First-principles data

r²SCAN run on amorphous oxide of In and Ga in the atomic ratio 2:1, O atom (bonded to 1 In and 2 Ga; 3.69 Å from the defect) at an O vacancy (charge 0; the missing O was bonded to 2 In and 1 Ga; nearest metals Ga at 1.6 Å, In at 2.0 Å, In at 2.6 Å, In at 3.1 Å and In at 3.4 Å) (remark: not checked against measurements; a learned potential made the glass; with the core hole its sign may differ) finished: initial-state oxygen 1s core-electron binding energy minus its mean value in the film without defects = -0.29 eV, initial-state ΔBE(O 1s) vs. the same atom without the defect = 0.07 eV
r²SCAN run on amorphous oxide of In and Zn in the atomic ratio 1:5, O atom (bonded to 1 In and 3 Zn; 3.35 Å from the defect) at an O vacancy holding one H (charge -1; as H on metal; the missing O was bonded to 2 In and 1 Zn; nearest metals In at 1.7 Å, Zn at 1.8 Å, In at 2.6 Å, Zn at 2.8 Å and In at 3.0 Å) (remark: not checked against measurements; a learned potential made the glass; it may ionize in a larger cell; metals trap two of the electrons, and in HSE06 such forms are almost never as stable as charge +1; without the cell's charged background, about 0.2 eV higher per unit of positive charge; with the core hole its sign may differ) finished: initial-state oxygen 1s core-electron binding energy minus its mean value in the film without defects = 0.30 eV, initial-state ΔBE(O 1s) vs. the same atom without the defect = 0.06 eV
r²SCAN run on amorphous oxide of Ga and Zn in the atomic ratio 5:1, O atom (bonded to 3 Ga; 2.78 Å from the defect) at an O vacancy with one H 2.2 Å away (charge -1; as H on metal; the missing O was bonded to 2 Ga and 1 Zn; the metals nearest to the vacant site are Ga at 1.6 Å, Ga at 1.7 Å, Zn at 2.4 Å, Ga at 3.0 Å and Ga at 3.1 Å) (remark: not checked against measurements; a learned potential made the glass; metals trap two of the electrons; without the cell's charged background, about 0.2 eV higher per unit of positive charge; with the core hole its sign may differ) finished: initial-state oxygen 1s core-electron binding energy minus its mean value in the film without defects = 0.34 eV, initial-state ΔBE(O 1s) vs. the same atom without the defect = -0.06 eV
r²SCAN run on amorphous oxide of In and Zn in the atomic ratio 1:3, O atom (bonded to 2 In and 2 Zn; 3.41 Å from the defect) at an O vacancy holding one H (charge -1; as H on metal; the missing O was bonded to 1 In and 3 Zn; nearest metals Zn at 1.3 Å, In at 2.0 Å, Zn at 2.1 Å, Zn at 2.3 Å and Zn at 3.1 Å) (remark: not checked against measurements; a learned potential made the glass; it may ionize in a larger cell; metals trap two of the electrons, and in HSE06 such forms are almost never as stable as charge +1; without the cell's charged background, about 0.2 eV higher per unit of positive charge; with the core hole its sign may differ) finished: initial-state oxygen 1s core-electron binding energy minus its mean value in the film without defects = -0.41 eV, initial-state ΔBE(O 1s) vs. the same atom without the defect = -0.31 eV
r²SCAN run on amorphous In-Ga oxide (In:Ga = 1:5), O atom (bonded to 1 In and 2 Ga; 3.63 Å from the defect) (the lower in shift of 2 such) at an O vacancy (charge 0; the missing O was bonded to 3 Ga; nearest metals Ga at 1.4 Å, Ga at 1.6 Å, Ga at 2.8 Å, Ga at 3.2 Å and Ga at 3.4 Å) (remark: not checked against measurements; a learned potential made the glass; with the core hole its sign may differ) finished: initial-state oxygen 1s core-electron binding energy minus its mean value in the film without defects = -0.62 eV, initial-state ΔBE(O 1s) vs. the same atom without the defect = -0.06 eV
r²SCAN run on amorphous indium gallium zinc oxide with an atomic ratio of In:Ga:Zn = 3:1:1, O atom (bonded to 3 In and 1 Zn; 3.44 Å from the defect) at an O vacancy (charge +2; the missing O was bonded to 3 In and 1 Zn; nearest metals In at 2.5 Å, In at 2.6 Å, Zn at 2.7 Å, In at 2.9 Å and In at 3.4 Å) (remark: not checked against measurements; a learned potential made the glass; without the cell's charged background, about 0.2 eV higher per unit of positive charge; with the core hole its sign may differ) finished: initial-state oxygen 1s core-electron binding energy minus its mean value in the film without defects = 0.87 eV, initial-state ΔBE(O 1s) vs. the same atom without the defect = 0.48 eV
r²SCAN run on amorphous oxide of Ga and Zn in the atomic ratio 1:2, O atom (of a hydroxyl; neighbours Zn at 2.01 Å (which has 4 O), Zn at 2.04 Å (4 O), Zn at 2.05 Å (4 O); H at 0.969 Å; 0.97 Å from the defect) at interstitial H (charge +1; as a hydroxyl; nearest metals Zn at 2.4 Å, Zn at 2.5 Å, Zn at 2.6 Å, Zn at 3.2 Å and Zn at 3.2 Å) (remark: not checked against measurements; a learned potential made the glass; without the cell's charged background, about 0.2 eV higher per unit of positive charge; with the core hole its sign may differ) finished: initial-state oxygen 1s core-electron binding energy minus its mean value in the film without defects = 0.96 eV, initial-state ΔBE(O 1s) vs. the same atom without the defect = 1.32 eV
r²SCAN run on amorphous indium gallium zinc oxide with an atomic ratio of In:Ga:Zn = 3:2:1, O atom (bonded to 4 In; 3.00 Å from the defect) at an O vacancy holding one H (charge +1; as H on metal; the missing O was bonded to 3 In and 1 Ga; nearest metals In at 2.1 Å, In at 2.3 Å, In at 2.3 Å, Ga at 2.4 Å and Ga at 3.7 Å) (remark: not checked against measurements; a learned potential made the glass; without the cell's charged background, about 0.2 eV higher per unit of positive charge; with the core hole its sign may differ) finished: initial-state oxygen 1s core-electron binding energy minus its mean value in the film without defects = 0.00 eV, initial-state ΔBE(O 1s) vs. the same atom without the defect = 0.07 eV
r²SCAN run on amorphous In-Zn oxide (In:Zn = 1:2), O atom (of a hydroxyl; neighbours Zn at 2.05 Å (which has 4 O), In at 2.14 Å (5 O); H at 0.965 Å; 0.97 Å from the defect) at interstitial H (charge -1; as a hydroxyl; nearest metals Zn at 2.7 Å, In at 2.7 Å, Zn at 2.8 Å, Zn at 3.1 Å and Zn at 3.1 Å) (remark: not checked against measurements; a learned potential made the glass; it may ionize in a larger cell; metals trap two of the electrons, and in HSE06 such forms are almost never as stable as charge +1; includes a lasting rearrangement of the glass; without the cell's charged background, about 0.2 eV higher per unit of positive charge; with the core hole its sign may differ) finished: initial-state oxygen 1s core-electron binding energy minus its mean value in the film without defects = 0.68 eV, initial-state ΔBE(O 1s) vs. the same atom without the defect = 0.69 eV
r²SCAN run on amorphous In-Ga oxide (In:Ga = 3:1), O atom (bonded to 4 In; 3.80 Å from the defect) at an O vacancy (charge 0; the missing O was bonded to 4 In; nearest metals In at 1.7 Å, In at 2.2 Å, In at 2.4 Å, In at 2.8 Å and In at 3.3 Å) (remark: not checked against measurements; a learned potential made the glass; it may ionize in a larger cell; with the core hole its sign may differ) finished: initial-state oxygen 1s core-electron binding energy minus its mean value in the film without defects = 0.14 eV, initial-state ΔBE(O 1s) vs. the same atom without the defect = 0.09 eV
r²SCAN run on amorphous oxide of In and Zn in the atomic ratio 2:1, O atom (bonded to 3 In and 1 Zn; 3.75 Å from the defect) at interstitial H (charge -1; as a hydroxyl; nearest metals Zn at 2.2 Å, In at 2.3 Å, In at 2.4 Å, In at 2.6 Å and Zn at 2.7 Å) (remark: not checked against measurements; a learned potential made the glass; it may ionize in a larger cell; metals trap two of the electrons, and in HSE06 such forms are almost never as stable as charge +1; includes a lasting rearrangement of the glass; without the cell's charged background, about 0.2 eV higher per unit of positive charge; with the core hole its sign may differ) finished: initial-state oxygen 1s core-electron binding energy minus its mean value in the film without defects = 0.68 eV, initial-state ΔBE(O 1s) vs. the same atom without the defect = 0.07 eV
r²SCAN run on amorphous indium gallium zinc oxide with an atomic ratio of In:Ga:Zn = 1:4:1, O atom (bonded to 1 In, 1 Ga and 1 Zn; 2.70 Å from the defect) at interstitial H (charge -1; as H on metal; nearest metals Zn at 1.8 Å, In at 1.9 Å, Ga at 2.9 Å, Zn at 2.9 Å and In at 3.1 Å) (remark: not checked against measurements; a learned potential made the glass; usually not the lowest form at this charge; without the cell's charged background, about 0.2 eV higher per unit of positive charge; with the core hole its sign may differ) finished: initial-state oxygen 1s core-electron binding energy minus its mean value in the film without defects = -0.28 eV, initial-state ΔBE(O 1s) vs. the same atom without the defect = -0.26 eV
r²SCAN run on amorphous Ga2O3, O atom (bonded to 3 Ga; 2.38 Å from the defect) at interstitial H (charge -1; as H on metal; nearest metals Ga at 1.6 Å, Ga at 1.8 Å, Ga at 2.8 Å, Ga at 2.9 Å and Ga at 3.0 Å) (remark: not checked against measurements; a learned potential made the glass; usually not the lowest form at this charge; without the cell's charged background, about 0.2 eV higher per unit of positive charge; with the core hole its sign may differ) finished: initial-state oxygen 1s core-electron binding energy minus its mean value in the film without defects = -0.96 eV, initial-state ΔBE(O 1s) vs. the same atom without the defect = -0.48 eV
r²SCAN run on amorphous indium gallium zinc oxide with an atomic ratio of In:Ga:Zn = 1:1:2, O atom (neighbours Zn at 1.88 Å (which has 4 O), Zn at 1.88 Å (4 O), Zn at 1.94 Å (4 O); 3.63 Å from the defect) at an O vacancy with one H 4.8 Å away (charge -1; as H on metal; the missing O was bonded to 1 In and 2 Zn; the metals nearest to the vacant site are In at 1.4 Å, Zn at 2.0 Å, Zn at 2.5 Å, Zn at 3.1 Å and Zn at 3.3 Å) (remark: not checked against measurements; a learned potential made the glass; metals trap two of the electrons, and in HSE06 such forms are almost never as stable as charge +1; without the cell's charged background, about 0.2 eV higher per unit of positive charge; with the core hole its sign may differ) finished: initial-state oxygen 1s core-electron binding energy minus its mean value in the film without defects = -0.88 eV, initial-state ΔBE(O 1s) vs. the same atom without the defect = -0.76 eV
r²SCAN run on amorphous In-Ga-Zn oxide (In:Ga:Zn = 4:1:1), O atom (bonded to 4 In; 2.98 Å from the defect) at an O vacancy (charge 0; the missing O was bonded to 4 In; nearest metals In at 1.8 Å, In at 2.0 Å, In at 2.4 Å, In at 2.7 Å and In at 3.6 Å) (remark: not checked against measurements; a learned potential made the glass; it may ionize in a larger cell; with the core hole its sign may differ) finished: initial-state oxygen 1s core-electron binding energy minus its mean value in the film without defects = 0.58 eV, initial-state ΔBE(O 1s) vs. the same atom without the defect = -0.14 eV
r²SCAN run on amorphous oxide of Ga and Zn in the atomic ratio 1:1, O atom (bonded to 2 Ga and 1 Zn; 3.24 Å from the defect) at interstitial H (charge -1; as H on metal; nearest metals Zn at 1.6 Å, Zn at 1.7 Å, Ga at 2.8 Å, Ga at 3.3 Å and Zn at 3.4 Å) (remark: not checked against measurements; a learned potential made the glass; usually not the lowest form at this charge; includes a lasting rearrangement of the glass; without the cell's charged background, about 0.2 eV higher per unit of positive charge; with the core hole its sign may differ) finished: initial-state oxygen 1s core-electron binding energy minus its mean value in the film without defects = -0.25 eV, initial-state ΔBE(O 1s) vs. the same atom without the defect = 0.00 eV
r²SCAN run on amorphous indium gallium zinc oxide with an atomic ratio of In:Ga:Zn = 2:3:1, O atom (bonded to 2 Ga and 1 Zn; 2.01 Å from the defect) at interstitial H (charge +1; as a hydroxyl; nearest metals Zn at 2.3 Å, Ga at 2.6 Å, In at 2.6 Å, In at 2.7 Å and Ga at 2.9 Å) (remark: not checked against measurements; a learned potential made the glass; without the cell's charged background, about 0.2 eV higher per unit of positive charge; with the core hole its sign may differ) finished: initial-state oxygen 1s core-electron binding energy minus its mean value in the film without defects = 0.32 eV, initial-state ΔBE(O 1s) vs. the same atom without the defect = 0.13 eV
r²SCAN run on a-InGaZnO4 model prepared by cooling at 3 K/ps, O atom (bonded to 3 In and 1 Ga; 2.88 Å from the defect) at interstitial H (charge +1; as a hydroxyl; nearest metals Ga at 2.4 Å, Zn at 2.5 Å, In at 2.6 Å, In at 3.1 Å and Zn at 3.1 Å) (remark: not checked against measurements; a learned potential made the glass; without the cell's charged background, about 0.2 eV higher per unit of positive charge; with the core hole its sign may differ) finished: initial-state oxygen 1s core-electron binding energy minus its mean value in the film without defects = 0.20 eV, initial-state ΔBE(O 1s) vs. the same atom without the defect = 0.14 eV
r²SCAN run on amorphous indium gallium zinc oxide with an atomic ratio of In:Ga:Zn = 1:3:6, O atom (bonded to 1 Ga and 3 Zn; 3.50 Å from the defect) at interstitial H (charge +1; as a hydroxyl; nearest metals Zn at 2.5 Å, Zn at 2.5 Å, Zn at 2.6 Å, Ga at 3.1 Å and In at 3.6 Å) (remark: not checked against measurements; a learned potential made the glass; includes a lasting rearrangement of the glass; without the cell's charged background, about 0.2 eV higher per unit of positive charge; with the core hole its sign may differ) finished: initial-state oxygen 1s core-electron binding energy minus its mean value in the film without defects = -0.28 eV, initial-state ΔBE(O 1s) vs. the same atom without the defect = 0.23 eV
r²SCAN run on amorphous oxide of In and Zn in the atomic ratio 5:1, O atom (bonded to 3 In; 3.77 Å from the defect) at an O vacancy (charge 0; the missing O was bonded to 3 In; nearest metals In at 1.8 Å, In at 1.9 Å, In at 2.4 Å, Zn at 3.0 Å and In at 3.8 Å) (remark: not checked against measurements; a learned potential made the glass; with the core hole its sign may differ) finished: initial-state oxygen 1s core-electron binding energy minus its mean value in the film without defects = 0.05 eV, initial-state ΔBE(O 1s) vs. the same atom without the defect = -0.13 eV
r²SCAN run on amorphous indium gallium zinc oxide with an atomic ratio of In:Ga:Zn = 5:1:6, O atom (bonded to 2 In, 1 Ga and 1 Zn; 3.09 Å from the defect) at an O vacancy (charge +2; the missing O was bonded to 3 In and 1 Ga; nearest metals In at 2.4 Å, In at 2.5 Å, Ga at 2.6 Å, In at 2.8 Å and Zn at 3.4 Å) (remark: not checked against measurements; a learned potential made the glass; without the cell's charged background, about 0.2 eV higher per unit of positive charge; with the core hole its sign may differ) finished: initial-state oxygen 1s core-electron binding energy minus its mean value in the film without defects = 0.17 eV, initial-state ΔBE(O 1s) vs. the same atom without the defect = 0.00 eV
r²SCAN run on amorphous indium gallium zinc oxide with an atomic ratio of In:Ga:Zn = 1:1:4, O atom (bonded to 1 In and 3 Zn; 3.95 Å from the defect) at interstitial H (charge -1; as a hydroxyl; nearest metals Zn at 2.4 Å, Ga at 2.6 Å, Zn at 2.6 Å, Ga at 2.7 Å and Zn at 2.8 Å) (remark: not checked against measurements; a learned potential made the glass; the structure isn't a minimum in HSE06; it may ionize in a larger cell; metals trap two of the electrons, and in HSE06 such forms are almost never as stable as charge +1; includes a lasting rearrangement of the glass; without the cell's charged background, about 0.2 eV higher per unit of positive charge; with the core hole its sign may differ) finished: initial-state oxygen 1s core-electron binding energy minus its mean value in the film without defects = 0.15 eV, initial-state ΔBE(O 1s) vs. the same atom without the defect = -0.11 eV
r²SCAN run on amorphous oxide of In and Ga in the atomic ratio 1:2, O atom (bonded to 1 In and 2 Ga; 3.81 Å from the defect) at interstitial H (charge +1; as a hydroxyl; nearest metals Ga at 2.5 Å, In at 2.6 Å, Ga at 2.6 Å, In at 2.7 Å and In at 2.9 Å) (remark: not checked against measurements; a learned potential made the glass; without the cell's charged background, about 0.2 eV higher per unit of positive charge; with the core hole its sign may differ) finished: initial-state oxygen 1s core-electron binding energy minus its mean value in the film without defects = 0.06 eV, initial-state ΔBE(O 1s) vs. the same atom without the defect = 0.11 eV
r²SCAN run on amorphous In-Ga-Zn oxide (In:Ga:Zn = 10:1:1), O atom (bonded to 3 In and 1 Zn; 2.90 Å from the defect) at interstitial H (charge +1; as a hydroxyl; nearest metals In at 2.5 Å, In at 2.6 Å, In at 2.6 Å, In at 2.7 Å and In at 3.2 Å) (remark: not checked against measurements; a learned potential made the glass; without the cell's charged background, about 0.2 eV higher per unit of positive charge; with the core hole its sign may differ) finished: initial-state oxygen 1s core-electron binding energy minus its mean value in the film without defects = 0.61 eV, initial-state ΔBE(O 1s) vs. the same atom without the defect = 0.15 eV